formula  case  functional  remark  drag-back force on the escaping fragment at 14.8 fs [eV/Å]  drag-back force on the escaping fragment at 29.8 fs [eV/Å]  drag-back force on the escaping fragment at 46.3 fs [eV/Å]  drag-back force on the escaping fragment at 65.8 fs [eV/Å]  drag-back force on the escaping fragment at 92.8 fs [eV/Å]  drag-back force on the escaping fragment at 128.8 fs [eV/Å]
(001) surface of aminated monoclinic HfO2 with bridge-bonded NH2 (3.8 nm⁻²) and bridge-bonded OH (3.8 nm⁻²)  recoil ejection of Hf(NH2) from the surface, single trajectory, E_recoil = 14.65 eV, Hf(NH2) with its bridging ligands kicked collectively along the outward normal, 5 Hf–O + 1 N–Hf bonds to the surface, Hf depth 2.15 Å below the top atom, cell area 1.06 nm², 0 K, leaving fragment = kicked atoms + ligands still attached − any lost  r2SCAN molecular dynamics  may be off, as the trajectory didn't conserve energy well  5.93  4.93  4.65  4.79  3.79  2.71